{"compound": "PbMg4TeS2Se2", "space_group": "Cm", "method": "PBEsol", "B0 [GPa]": 55}